First-principles data

Calculations on Ni4AgW in F-43m with r2SCAN yield a phonon-limited resistivity at 300 K of 47.9 μΩ cm.